* CsTaSb₂ (1 0 1) surface in I-42d, no. 122: r²SCAN+rVV10 (remark: perhaps lowered by a distortion) E_surf 0.42 J/m²
* Ge₉Se₆S₂ in R-3m, no. 166, without spin polarization: r²SCAN+rVV10 volume 24.1 Å^3/atom